{"compound": "gold nickel antimonide AuNiSb", "space_group": "F-43m", "system": "substitutional mercury impurity at the gold site, 1 in 8", "method": "rSCAN", "density of states within about 0.4 eV of the Fermi level [states/eV per atom]": 0.521}
{"compound": "Ta8NiB6", "space_group": "Amm2", "system": "close pair", "method": "r2SCAN+SOC", "remark": "doubtful: it includes the strain energy of another functional's geometry", "interaction energy of the pair (negative for attraction) [eV]": -0.586}
{"compound": "IrSnS4", "space_group": "C2/m", "system": "sheet, 1 layer", "method": "r2SCAN+D3(BJ)", "density of states within about 0.2 eV of the Fermi level [states/eV per atom]": 0.891}
{"compound": "GeSi7C2", "space_group": "R3m", "system": "neutral C vacancy (next to 3 Ge and 1 Si), 30-atom cell", "method": "GFN1-xTB (tight binding)", "density of states within about 0.4 eV of the Fermi level [states/eV per atom]": 0.189}
{"compound": "TeSO4", "space_group": "Cc", "system": "neutral O vacancy (site 1 of 4), 24-atom cell, from the pure elements", "method": "PBEsol", "defect formation energy [eV]": 2.82}
{"compound": "TiSiO4", "space_group": "P63mc", "method": "r2SCAN", "energy of formation [eV per atom]": -3.13}
{"compound": "Rb-K-Bi compound RbK2Bi", "space_group": "P-6m2", "system": "(11-20) slab, 6.2 Å film", "method": "HSE06", "ionization potential [eV]": 2.11}
{"compound": "Nb-Ir-Al compound Nb2IrAl3", "space_group": "P63/mmc", "method": "PBEsol", "density of states within about 0.4 eV of the Fermi level [states/eV per atom]": 0.529}
{"compound": "ordered Cd0.4Zn0.6Te0.1S0.3Se0.6", "space_group": "Pm", "method": "PBEsol", "mean electron mass [electron masses]": 0.09}
{"compound": "spinel CuCo2O4", "system": "neutral vacant cobalt site, 28-atom cell", "method": "HSE06", "net spin moment of the cell [μB]": 7, "largest spin moment on one atom [μB]": 0.748}
{"compound": "La2Fe2Al2C", "space_group": "C2/m", "method": "LDA", "theoretical band gap [eV]": 0.00}
{"compound": "Co-Ru-Ni-Cu compound CoRu5Ni2Cu6", "space_group": "Amm2", "method": "PBEsol", "density [g/cm³]": 10.55, "mean distance to the nearest neighbour [Å]": 2.498, "lattice constant a [Å]": 3.677, "lattice constant b [Å]": 3.678, "lattice constant c [Å]": 24.75, "mean distance from Co to its 12 nearest neighbours [Å]": 2.566}
{"compound": "LaIrRhAs2", "space_group": "P4/nmm", "method": "vdW-DF-cx", "remark": "doubtful: it includes the strain energy of another functional's geometry", "energy of formation [eV per atom]": -0.90}
{"compound": "GeSeTe", "space_group": "C2/m", "method": "rVV10", "lowest optical phonon at the zone centre (negative if imaginary) [cm⁻¹]": 35.88}
{"compound": "Ba3NiN2O", "space_group": "P4/mmm", "system": "substitutional phosphorus impurity at the oxygen site, 1 in 4", "method": "PBEsol", "remark": "doubtful: the moment doesn't fit the electron count, so bands are partly filled on this k-mesh", "density of states within about 0.4 eV of the Fermi level [states/eV per atom]": 0.364, "spin polarisation near the Fermi level [%]": 26.98, "net spin moment of the cell [μB]": 6.751, "largest spin moment on one atom [μB]": 0.827}
{"compound": "Ag-Al compound AgAl", "space_group": "C2/m", "system": "(100) slab, 12.2 Å film", "method": "PET-MAD-S 1.6 (machine-learned potential)", "surface energy [J/m²]": 1.12}
{"compound": "C14 Laves phase Na2Ba", "space_group": "P63/mmc", "system": "In substituting for Na (site 1 of 2), 1 in 24", "method": "PBEsol", "density of states within about 0.4 eV of the Fermi level [states/eV per atom]": 0.807}
{"compound": "tungsten titanium molybdenum sulfide W2TiMoS8", "space_group": "Pmm2", "system": "neutral vacant sulfur site (next to 1 Mo and 2 W), 24-atom cell", "method": "r2SCAN+D3(BJ)", "mean outward shift of the defect site's first shell of neighbours [Å]": -0.029, "largest shift of a host atom [Å]": 0.040}
{"compound": "lutetium scandium oxide LuScO3", "space_group": "P63/mmc", "system": "(11-20) slab, 5.3 Å film", "method": "PBEsol", "electron affinity [eV]": 2.01}
{"compound": "aluminum oxide Al2O3", "space_group": "P21/c", "system": "(010) slab, 6.0 Å film", "method": "HSE06", "mean distance to the nearest neighbour [Å]": 1.724, "distance between the film's outermost nuclei [Å]": 4.720, "shortest distance between two atoms [Å]": 1.668}
{"compound": "Ru-In-Pb compound Ru2InPb3", "space_group": "Fmmm", "method": "GAM", "volume [Å³ per atom]": 25.2}
{"compound": "zirconium molybdenum vanadium silicide Zr3MoV2Si3", "space_group": "Amm2", "method": "PET-OMat-S (machine-learned potential)", "volume [Å³ per atom]": 16.6}
{"compound": "ordered WS1.5Se0.5", "space_group": "Imm2", "method": "HSE06+D3(BJ)", "theoretical widest gap near the Fermi level [eV]": 1.351, "theoretical gap between filled and empty levels [eV]": 1.351}
{"compound": "ordered GaP0.375As0.625", "space_group": "Cm", "method": "r2SCAN", "lattice constant a [Å]": 25.87, "lattice constant b [Å]": 3.950, "lattice constant c [Å]": 6.844}
{"compound": "titanium gallium silicide Ti5GaSi2", "space_group": "I4/mcm", "system": "neutral vacant gallium site, 32-atom cell, from the pure elements", "method": "optB88-vdW", "remark": "doubtful: it includes the strain energy of another functional's geometry", "defect formation energy [eV]": 3.54}
{"compound": "fluorite-type PtIn2", "method": "r2SCAN", "lattice constant a [Å]": 6.404, "expt.": "a = 6.35 Å (C1 (fluorite or antifluorite type))"}
{"compound": "Mg-Zr-Rh compound MgZr2Rh", "space_group": "P4mm", "system": "(110) slab, 6.8 Å film", "method": "r2SCAN", "theoretical band gap [eV]": 0.00}
{"compound": "IrSbAs", "system": "(001) film, about 9 Å thick (on the ordered crystal's own axes)", "method": "r2SCAN", "work function [eV]": 4.75}
{"compound": "Nb2FePtSn2", "space_group": "I-42d", "method": "HSE06", "lattice constant a [Å]": 6.084, "lattice constant c [Å]": 12.05, "density [g/cm³]": 10.04, "mean distance to the nearest neighbour [Å]": 2.588, "mean distance from Pt to its 8 nearest neighbours [Å]": 2.679}
{"compound": "Ga3Al2As2Sb3", "space_group": "I-4m2", "system": "(100) surface, 6.3 Å film", "method": "HLE17", "remark": "doubtful: the cells may differ in a second way, such as a distortion that only some of them made, so their differences needn't come from the stated change", "theoretical smallest direct gap [eV]": 0.818}
{"compound": "Ta-Rh-Co compound Ta4RhCo", "space_group": "P4/mcc", "system": "(101) slab, 3.9 Å film", "method": "PET-OMat-S (machine-learned potential)", "surface energy [J/m²]": 2.50}
{"compound": "MnAl", "space_group": "Pm-3m", "system": "Nb substituting for Al, 1 in 16", "method": "PBEsol+DMFT", "largest lasting moment of a d shell in the paramagnet [μB]": 2.612, "largest instantaneous moment of a d shell [μB]": 2.993}